Calculated properties

formula, space group, functional, Fermi-level DOS projected onto Nb 4d orbitals (per eV per Nb atom), Fermi-level DOS projected onto Rh 4d orbitals (per eV per Rh atom), Fermi-level DOS projected onto Zn 3d orbitals (per eV per Zn atom)
NbRh5Zn2, I4/mmm, r²SCAN, 0.54, 0.61, 0.017